DFT results

Compound & Space group & Case & Method & Remark & Result \\
\hline
trigonal Zn₈CoMgO₁₀ & P3m1 & - & PBE+U & - & largest spin moment on one atom 2.700 μB \\
Hf3Ti3C4 & P3m1 & - & DFT (PBE) & doubtful & density of states within about 0.2 eV of the Fermi level 0.268 states/eV per atom \\
Ge₂BiSb₃Te₈ & - & two-dimensional crystal, biaxially strained in plane by +0.75% & PW91 & doubtful & electron affinity 4.4 eV \\
orthorhombic ZnHg₂Cd₂Se₅ & Imm2 & - & PET-OMat-S (machine-learned potential) & - & shear modulus (Hill average) 16.49 GPa; Young's modulus (Hill average) 44.06 GPa; Poisson's ratio (Hill average) 0.336; longitudinal speed of sound in a polycrystal 3.272 km/s; transverse speed of sound in a polycrystal 1.626 km/s; elastic Debye temperature 177.0 K \\
PtNi3Si4 & Pm & +1% biaxial strain in the (001) plane & DFT (PBEsol) & - & density of states within about 0.2 eV of the Fermi level 0.277 states/eV per atom; energy relative to the unstrained cell 2.252 meV/atom; mean in-plane stress, positive in tension 2.812 GPa \\
germanium monoselenide & - & two-dimensional crystal, biaxially strained in plane by +1.5% & HSEsol & - & electron affinity 4.3 eV \\
monoclinic Ir₃RhO₈ & P2/m & - & DFT (PBE) & - & volume 11 Å³/atom \\
tetragonal Sc₂Ga₅InN₈ & P4̄2m & - & DFT (PBE) & doubtful & hole mass (harmonic mean over directions) 2.304 m_e \\
rhombohedral cesium hexafluoroarsenate & R3̄ & keeping the RbAsF₆ lattice & DFT (PBEsol) & - & mean distance to the nearest neighbour 1.918 Å; mean distance from the Cs site to its 12 nearest neighbours 3.053 Å \\
rhombohedral aluminum antimonide & R3̄m & - & DFT (PBE) & - & density of states within about 0.2 eV of the Fermi level 0.537 states/eV per atom; mean Fermi velocity 13.13 10⁵ m/s \\
cubic perovskite NbSrO₃ & - & (110) in-plane biaxial strain of +0.75% & PET-OMat-S (machine-learned potential) & - & energy relative to the unstrained cell 1.183 meV/atom; mean in-plane stress, positive in tension 1.875 GPa \\
Rb2VFeF8 & P2/c & - & PBE+U & - & net moment 0.2 μB/atom \\